Computed values

[HSE06@PBE] CdSnGe2O7 [C2], -0.8% biaxial strain parallel to (001): theoretical smallest direct gap = 3.891 eV
[PBEsol] Fe5Co4Pt [P4/mmm]: net moment = 2.09 μB per atom
[rigid-ion Morse (force field)] GeTi2O6 [C2] (remark: doubtful; without LO-TO splitting): top optical phonon = 1006 cm⁻¹
[MACE-MPA-0 (machine-learned potential)] HfZr4TiN6 [Cm], -3.6% biaxial strain parallel to (100): volume = 11.2 Å³ per atom